Calculated properties

* UAsTe [P4/nmm], (100) surface, 10.2 Å film: GGA-PBEsol surface energy 1.10 J/m²
* intermetallic TiMo3 [Cmmm], (010) slab, 11.2 Å film: WC (remark: doubtful: it includes the strain energy of another functional's geometry) surface energy 2.79 J/m²
* intermetallic Ir3Rh [P63/mmc], (0001) slab, 6.6 Å film: r2SCAN+rVV10 (remark: doubtful: it includes the strain energy of another functional's geometry) surface energy 2.87 J/m²
* intermetallic Fe5Ir [P4/mmm], (101) slab, 10.7 Å film: PET-OMat-S (machine-learned potential) surface energy 2.52 J/m²
* intermetallic Ag4ZnIn2 [C2/m], (100) slab, 5.8 Å film: HSE06 hybrid DFT (remark: doubtful: it includes the strain energy of another functional's geometry) surface energy 0.66 J/m²
* intermetallic Co4PdNi [P-6m2], (11-20) slab, 3.8 Å film: PET-OMat-S (machine-learned potential) surface energy 2.19 J/m²
* strontium iridium cobalt oxide (SrIrCoO6) [P312], (11-20) slab, 5.1 Å film: r2SCAN meta-GGA (remark: doubtful) surface energy 0.86 J/m²
* intermetallic RhPt4Al5 [P4/m], (101) slab, 11.3 Å film: HSE06 hybrid DFT (remark: doubtful: it includes the strain energy of another functional's geometry) surface energy 1.65 J/m²